{"compound": "Ni2Al9", "space_group": "P21/c", "system": "Hg substituting for Al (site 5 of 5), 1 in 36", "method": "DFT-PBEsol", "N(E) within ~0.4 eV of E_F [states/eV per atom]": 0.328}
{"compound": "Co2PtAl3", "space_group": "P2/m", "method": "PBEsol+DMFT", "highest long-lived on-site d-electron moment in the paramagnetic (PM) phase [Bohr magnetons]": 0.214, "largest instantaneous d-shell magnetic moment [Bohr magnetons]": 1.341, "ratio of the quasiparticle effective mass to the band mass": 1.404}
{"compound": "GaAlS₃ (gallium aluminum sulfide)", "space_group": "R32", "system": "substitutional selenium impurity at the sulfur site (SeS) (site 1 of 2), 1 in 24", "method": "HSE06+SOC", "computed maximum bandgap in the neighbourhood of the Fermi energy [eV]": 2.267, "computed highest occupied to lowest unoccupied eigenvalue gap [eV]": 2.267}
{"compound": "Cd₅S₄Se", "space_group": "R3̄m", "system": "(112̄0) slab, 7.7 Å film", "method": "MACE-MPA-0 (machine-learned potential)", "surface energy [J m⁻²]": 0.44}